Calculated properties

compound; space group; case; functional; atomic volume [A^3/atom]
CaYIrRh3; R3m; -; HSEsol; 17.0
monoclinic Cs4AuCuAs2; C2/m; P = 6 GPa; PBEsol+D3; 27.1